Computed values

Pb2Sn2SeSTe2 (Pmm2)
functional: PBEsol
remark: doubtful: the cell and its end members may not have kept one structure
alloy formation enthalpy from the Pmm2 parent compounds PbSnSeTe and PbSnSTe: 5.834 meV per atom